{"formula": "RuNi5", "sg": "Pmmn", "case": "(010) surface, 3.7 Å film", "xc": "DFT (PBEsol)", "density of states within about 0.2 eV of the Fermi level [states/eV per atom]": 1.885, "spin polarisation near the Fermi level [%]": -24.40, "largest spin moment on one atom [μB]": 0.512}
{"formula": "Co2Pt3Ni4", "sg": "C2/m", "case": "(001)-oriented surface, 11.1 Å film", "xc": "DFT (PBEsol)", "net moment [μB per atom]": 0.86}
{"formula": "ordered K0.5Na0.5C", "sg": "Pnma", "case": "(010)-oriented surface, 13.6 Å film", "xc": "N12-SX", "ionization potential [eV]": 5.33}
{"formula": "Mg3PdCu", "sg": "Cmcm", "xc": "hybrid DFT (HSE06)", "calculated band gap [eV]": 0.00}
{"formula": "OsRuP4", "sg": "P2/m", "xc": "vdW-DF-cx", "remark": "doubtful: it includes the strain energy of another functional's geometry", "energy of formation [eV per atom]": -0.60}
{"formula": "MgLa2Co2", "sg": "P4/mbm", "case": "Al replacing Co (AlCo), 1 in 12", "xc": "DFT (PBEsol)", "remark": "doubtful: the cells may be in different spin or electronic states, so their differences needn't come from the stated change", "substitution energy [eV]": -0.54}
{"formula": "SrNi4Sn2", "sg": "I4/mcm", "case": "(101)-oriented surface, 8.2 Å film", "xc": "SevenNet-l3i5 (machine-learned potential)", "surface energy [J/m²]": 0.99}
{"formula": "TaCo2Al", "sg": "Fm-3m", "case": "Hg replacing Al (HgAl), 1 in 8", "xc": "DFT (PBEsol)", "density of states within about 0.4 eV of the Fermi level [states/eV per atom]": 0.551, "spin polarisation near the Fermi level [%]": 5.17, "net spin moment of the cell [μB]": 14.68, "largest spin moment on one atom [μB]": 0.955}
{"formula": "LaCu4In", "sg": "F-43m", "case": "neutral La on the Cu site (LaCu), 24-atom cell, from the pure elements", "xc": "hybrid DFT (HSE06)", "remark": "doubtful: it includes the strain energy of another functional's geometry", "defect formation energy [eV]": 3.08}
{"formula": "MgSnN2", "sg": "Pna2_1", "case": "(100)-oriented surface, 5.9 Å film", "xc": "HISS", "remark": "doubtful: it includes the strain energy of another functional's geometry", "surface energy [J/m²]": 1.77}
{"formula": "LiNbO3-type ZnGeO3", "case": "B replacing Ge (BGe), 1 in 8", "xc": "DFT (PBEsol)", "substitution energy [eV]": 0.86}
{"formula": "La2Ru2CGe2", "sg": "C2/m", "case": "P substituting for C, 1 in 4", "xc": "DFT (PBEsol)", "density of states within about 0.4 eV of the Fermi level [states/eV per atom]": 0.534}